Simulation summary

Crystal, Theory, Relative energy (starting structure = 0) [eV]
"Si: silicon with 1 N and 2 O added, and 2 Si removed, in charge state −1, structure e820ad", PBEsol, 0.74